La$_{4}$CoBi$_{2}$ [I4/mmm], (100) facet, 9.9 Å film; hybrid DFT (HSE06); density of states within about 0.2 eV of the Fermi energy 0.724 states/eV per atom
Mg$_{6}$Pt$_{5}$Ag, (001) surface slab, about 14 Å thick ({101} on the underlying tetragonal axes), with Cd for the outermost Mg; DFT (r2SCAN); density of states within about 0.2 eV of the Fermi energy 0.281 states/eV per atom
Ta2Al, (101) film, about 10 Å thick, with B for the outermost Al; v2-sregTM; density of states within about 0.2 eV of the Fermi energy 0.667 states/eV per atom
TiNi$_{2}$Si$_{6}$ [P$\bar{3}$m1]; DFT (r2SCAN); density of states within about 0.2 eV of the Fermi energy 0.359 states/eV per atom
Ti$_{5}$S$_{4}$ [I4/m], (110) facet, 19.7 Å film; DFT (r2SCAN); density of states within about 0.2 eV of the Fermi energy 0.695 states/eV per atom
Mg$_{2}$Ga [R32], (10$\bar{1}$0) facet, 6.2 Å film; DFT (r2SCAN); density of states within about 0.2 eV of the Fermi energy 0.398 states/eV per atom
CsCuF$_{3}$ [P4/mbm], (101) facet, 11.7 Å film; SOGGA; density of states within about 0.2 eV of the Fermi energy 0.270 states/eV per atom; spin polarization near E$_{F}$ 1.72 %; maximum atom-resolved spin moment 0.458 μ_B
ordered Zr$_{0.8}$Ti$_{0.2}$C [I4/mmm], (001) facet, 11.5 Å film; r2SCAN+SOC; density of states within about 0.2 eV of the Fermi energy 0.141 states/eV per atom
La$_{2}$NiGa$_{6}$ [Fm$\bar{3}$m], (111) facet, 10.2 Å film; r2SCAN+rVV10; density of states within about 0.2 eV of the Fermi energy 0.518 states/eV per atom
Zr$_{3}$Pd$_{2}$In [P4/mmm]; DFT (r2SCAN); density of states within about 0.2 eV of the Fermi energy 0.801 states/eV per atom
platinum(II,IV) oxide [Pm$\bar{3}$n], (111) facet, 4.8 Å film; DFT (r2SCAN); density of states within about 0.2 eV of the Fermi energy 1.200 states/eV per atom
Co$_{3}$Ga$_{2}$ [P4/mmm], (110) facet, 4.0 Å film; DFT (r2SCAN); density of states within about 0.2 eV of the Fermi energy 0.380 states/eV per atom; spin polarization near E$_{F}$ -16.99 %; maximum atom-resolved spin moment 2.058 μ_B
TaNb$_{2}$Mo$_{3}$ [Amm2], (010) facet, 4.8 Å film; WC; density of states within about 0.2 eV of the Fermi energy 0.923 states/eV per atom
LaCuIrGe2 [I-4m2], (100) surface, 6.3 Å film; r2SCAN+SOC; density of states within about 0.2 eV of the Fermi energy 0.470 states/eV per atom
V$_{5}$Au [Cmmm], (100) facet, 6.5 Å film; mBEEF; density of states within about 0.2 eV of the Fermi energy 1.343 states/eV per atom
Y$_{2}$PTe [P6$_{3}$/mmc], (11$\bar{2}$0) facet, 4.1 Å film; DFT (r2SCAN); density of states within about 0.2 eV of the Fermi energy 0.515 states/eV per atom
Ru5Co3 [P3m1], (11-20) surface, 4.0 Å film; hybrid DFT (HSE06) (remark: doubtful: the cells may be in different spin or electronic states, so their differences needn't come from the stated change); density of states within about 0.2 eV of the Fermi energy 0.389 states/eV per atom; spin polarization near E$_{F}$ 9.74 %; maximum atom-resolved spin moment 2.324 μ_B
ordered HfAs$_{0.5}$P$_{0.5}$ [R3m], (11$\bar{2}$0) facet, 10.9 Å film; DFT (LDA); density of states within about 0.2 eV of the Fermi energy 0.506 states/eV per atom
TiMoTaC3 [C2/m], (010) surface, 13.9 Å film; DFT-PBEsol; density of states within about 0.2 eV of the Fermi energy 0.508 states/eV per atom
B19′ TiPd, (010) facet, 9.0 Å film; DFT (r2SCAN); density of states within about 0.2 eV of the Fermi energy 1.290 states/eV per atom
MgYbGa$_{4}$ [P$\bar{6}$m2], (11$\bar{2}$0) facet, 10.9 Å film; hybrid DFT (HSE06); density of states within about 0.2 eV of the Fermi energy 0.342 states/eV per atom
La$_{6}$In$_{2}$N [Fm$\bar{3}$m]; DFT-PBEsol; density of states within about 0.2 eV of the Fermi energy 0.974 states/eV per atom; VRH shear modulus G 27.24 GPa; modulus of elasticity (Hill average) 67.30 GPa; single-crystal elastic constant C11 77.83 GPa; single-crystal elastic constant C12 24.65 GPa; single-crystal elastic constant C44 27.68 GPa
Y$_{5}$PdCu$_{4}$ [P4/mmm]; hybrid DFT (HSE06); density of states within about 0.2 eV of the Fermi energy 0.508 states/eV per atom
BaTiRhP2 (100) [No. 119], film 3.9 angstroms in thickness; BEEF-vdW; density of states within about 0.2 eV of the Fermi energy 0.750 states/eV per atom
ordered Hf$_{0.5}$Ti$_{0.5}$N [I4$_{1}$/amd]; DFT-PBEsol; density of states within about 0.2 eV of the Fermi energy 0.375 states/eV per atom
Ti$_{4}$CoZn$_{3}$ [P4/mmm], (110) facet, 10.7 Å film; DFT (r2SCAN); density of states within about 0.2 eV of the Fermi energy 0.606 states/eV per atom; spin polarization near E$_{F}$ 26.31 %; maximum atom-resolved spin moment 1.584 μ_B
MgSc$_{2}$Ir, (110) surface slab, about 9 Å thick (on the ordered crystal's own axes), with Co for the outermost Ir; DFT (r2SCAN); density of states within about 0.2 eV of the Fermi energy 0.770 states/eV per atom
AuCuIn$_{4}$ [P4/mmm], (101) facet, 11.1 Å film; hybrid DFT (HSE06); density of states within about 0.2 eV of the Fermi energy 0.393 states/eV per atom
PdAsO4 [I41md], (110) surface, 4.6 Å film; DFT (r2SCAN); density of states within about 0.2 eV of the Fermi energy 0.813 states/eV per atom
SrNiGa$_{3}$ [I4mm]; DFT (r2SCAN); density of states within about 0.2 eV of the Fermi energy 0.470 states/eV per atom
RuPtP [F$\bar{4}$3m]; sX-LDA; density of states within about 0.2 eV of the Fermi energy 0.277 states/eV per atom; mean carrier speed at the Fermi energy 10.31 10⁵ m/s
GdFe$_{2}$B$_{2}$ [I4/mmm]; DFT-PBEsol; density of states within about 0.2 eV of the Fermi energy 0.831 states/eV per atom; spin polarization near E$_{F}$ -45.90 %; maximum atom-resolved spin moment 6.989 μ_B